Simulation summary

When the orthorhombic NbAlO4 (0 1 0) surface in Cmmm (9.7 Å film) is calculated with HSE06, the electron affinity χ is 5.2 eV.